crystal	space group	case	method	remark	maximum zone-center phonon frequency (no LO-TO splitting) [1/cm]
In2Ga4AlP7	Imm2	under uniaxial strain of +2% in the [100] direction, other dimensions fixed	DFT-PBEsol	without LO-TO splitting	432